crystal & symmetry & functional & result \\
\hline
FeSc2S4 & Fd-3m & DFT (r2SCAN) & ⟨q_Bader⟩(Fe) 1.15 e; ⟨q_Bader⟩(Sc) 1.88 e; ⟨q_Bader⟩(S) -1.23 e \\
LaMgIrSi2 & I-4m2 & DFT (r2SCAN) & ρ × λ (worst axis) 23.2 ×10⁻¹⁶ Ω m² \\